First-principles data

compound; system; functional; remark; result
a bilayer of MoSSe (S-Mo-Se from the bottom) on WSe2 sliding from AbA BaB to AbA CbC stacking; sites lettered from the bottom, anions in capitals, strained to a common lattice; HSE06-D3(BJ) on r2SCAN+rVV10 geometries; not checked against measurements; "change in the electrostatic potential step (top vacuum minus bottom vacuum) -11.5 mV; reversible 2D polarisation P_⊥ (half the absolute change in perpendicular dipole moment per unit area) 0.051 pC/m"
aqueous [BF3-OH]⁻; before any attack on the bond shown by the dash; ωB97M-V/SMD//B3LYP-D4; -; "Wiberg bond order (WBO) of the boron–oxygen bond to the leaving group 0.83; charge of the central B in Knizia's intrinsic atomic orbital scheme 1.08 e; partial charge on the leaving oxygen from intrinsic atomic orbital analysis -0.84 e; E(HOMO) -10.934 eV; ε_LUMO (orbital may be diffuse) 0.802 eV"